Simulation summary

At the SevenNet-0 (machine-learned potential) level, Ga<sub>2</sub>In<sub>2</sub>As<sub>3</sub>Sb (space group Fmm2) shows a lowest optical phonon at the zone centre (negative if imaginary) of 59.31 cm⁻¹.

At the DFT (LDA) level, Ni<sub>5</sub>CoPt<sub>4</sub> (space group P4/mmm) shows a lowest optical phonon at the zone centre (negative if imaginary) of 52.32 cm⁻¹.

At the PET-OMat-S (machine-learned potential) level, CoFe<sub>6</sub>Si<sub>7</sub> (space group P4/mmm) shows a lowest optical phonon at the zone centre (negative if imaginary) of 68.50 cm⁻¹.

At the hybrid DFT (HSE06) level, Ni<sub>3</sub>Mo (space group Pmmm) shows a lowest optical phonon at the zone centre (negative if imaginary) of 117.6 cm⁻¹.

According to DFT (PBEsol), Ag<sub>3</sub>Nb<sub>4</sub> (space group P6/mmm) has a lowest optical phonon at the zone centre (negative if imaginary) of 85.59 cm⁻¹.

According to DFT (PBEsol), ordered Mg<sub>0.5</sub>Cd<sub>0.5</sub>Se (space group P3m1) has a lowest optical phonon at the zone centre (negative if imaginary) of 41.46 cm⁻¹.

According to PET-OMat-S (machine-learned potential), Al<sub>4</sub>Ga<sub>2</sub>N<sub>5</sub>P (space group P3m1) has a lowest optical phonon at the zone centre (negative if imaginary) of 72.80 cm⁻¹.

According to rVV10, SnTi<sub>2</sub>NbS<sub>8</sub> (space group P3m1) has a lowest optical phonon at the zone centre (negative if imaginary) of 16.14 cm⁻¹.

According to PET-OMat-S (machine-learned potential), Pt7AlGe2 (space group I4/mmm) has a lowest optical phonon at the zone centre (negative if imaginary) of 55.60 cm⁻¹.

According to PET-OMat-S (machine-learned potential), InAu<sub>5</sub> (space group P2/m) (remark: doubtful) has a lowest optical phonon at the zone centre (negative if imaginary) of 43.03 cm⁻¹.

At the PET-OMat-S (machine-learned potential) level, Mg<sub>2</sub>SrTe<sub>3</sub> (space group P-3m1) shows a lowest optical phonon at the zone centre (negative if imaginary) of 44.35 cm⁻¹.

According to DFT (PBEsol), PbZnKCs (space group Ama2) has a lowest optical phonon at the zone centre (negative if imaginary) of 29.82 cm⁻¹.

According to r2SCAN+D3(BJ), COSe (space group R3m) ((10-10)-plane biaxial strain: +4.5%, cell clamped out of plane) has a lowest optical phonon at the zone centre (negative if imaginary) of 74.34 cm⁻¹.

At the PET-MAD-S 1.6 (machine-learned potential) level, InCu<sub>6</sub>La<sub>2</sub> (space group P-3m1) shows a lowest optical phonon at the zone centre (negative if imaginary) of 79.31 cm⁻¹.

According to DFT (PBEsol), NiHf<sub>3</sub>P (space group Cmcm) has a lowest optical phonon at the zone centre (negative if imaginary) of 61.55 cm⁻¹.

According to EAM (force field), Ni<sub>7</sub>PdPtCo<sub>3</sub> (space group Pmmm) has a lowest optical phonon at the zone centre (negative if imaginary) of 83.88 cm⁻¹.

According to PET-MAD-S 1.6 (machine-learned potential), YLa<sub>2</sub>SbAs (space group Pmc2<sub>1</sub>) has a lowest optical phonon at the zone centre (negative if imaginary) of 67.07 cm⁻¹.

According to MACE-MPA-0 (machine-learned potential), In5SnBi2AsTe (space group P1) has a lowest optical phonon at the zone centre (negative if imaginary) of 37.74 cm⁻¹.

According to SevenNet-0+D3(BJ) (machine-learned potential), C<sub>4</sub>H<sub>12</sub>Br<sub>4</sub>CuN<sub>2</sub> (space group C2/c) (12 GPa) (remark: doubtful: it relaxed to a cell whose proportions differ from the given one's by over 8%) has a lowest optical phonon at the zone centre (negative if imaginary) of 39.04 cm⁻¹.

At the DFT (PBEsol) level, Sn<sub>4</sub>Cu<sub>2</sub>Ag (space group C2/m) shows a lowest optical phonon at the zone centre (negative if imaginary) of 59.91 cm⁻¹.

At the PET-MAD-S 1.6 (machine-learned potential) level, Al<sub>2</sub>In<sub>2</sub>PbSrTe<sub>8</sub> (space group P422) shows a lowest optical phonon at the zone centre (negative if imaginary) of 16.60 cm⁻¹.

At the MACE-MPA-0 (machine-learned potential) level, Co<sub>2</sub>FeMnAs<sub>2</sub> (space group Pmc2<sub>1</sub>) shows a lowest optical phonon at the zone centre (negative if imaginary) of 83.00 cm⁻¹.

At the DFT (PBEsol) level, Ga<sub>2</sub>Ti<sub>5</sub>HfO<sub>2</sub> (space group Amm2) shows a lowest optical phonon at the zone centre (negative if imaginary) of 117.3 cm⁻¹.

At the DFT (PBEsol) level, VMnIrRh (space group Pmmm) (remark: doubtful) shows a lowest optical phonon at the zone centre (negative if imaginary) of 128.4 cm⁻¹.

At the DFT (PBEsol) level, Mg2AsBiO6 (space group R3) shows a lowest optical phonon at the zone centre (negative if imaginary) of 120.1 cm⁻¹, a mean electronic relative permittivity of 4.939, a long-wavelength refractive index (mean over directions) of 2.222 and a birefringence (extraordinary less ordinary index) of 0.017.

According to MACE-MPA-0 (machine-learned potential), Pt<sub>5</sub>FeV<sub>2</sub> (space group P-4m2) has a lowest optical phonon at the zone centre (negative if imaginary) of 80.48 cm⁻¹.

At the PET-OMAD-S (machine-learned potential) level, AgPtLa<sub>2</sub>Mg<sub>4</sub> (space group Amm2) shows a lowest optical phonon at the zone centre (negative if imaginary) of 17.56 cm⁻¹.

According to SevenNet-0 (machine-learned potential), CrPt2 (space group Cmcm) has a lowest optical phonon at the zone centre (negative if imaginary) of 70.54 cm⁻¹.

According to MACE-MPA-0 (machine-learned potential), GaZr<sub>3</sub>C (space group Cmcm) has a lowest optical phonon at the zone centre (negative if imaginary) of 96.03 cm⁻¹.

At the r2SCAN+rVV10 level, ReTe2 (space group P-6m2) shows a lowest optical phonon at the zone centre (negative if imaginary) of 13.72 cm⁻¹.

At the SevenNet-l3i5 (machine-learned potential) level, Bi<sub>2</sub>Ir (space group C2/m) shows a lowest optical phonon at the zone centre (negative if imaginary) of 41.12 cm⁻¹.

At the DFT (PBEsol) level, GaLa<sub>3</sub> (space group P4/mmm) shows a lowest optical phonon at the zone centre (negative if imaginary) of 50.28 cm⁻¹.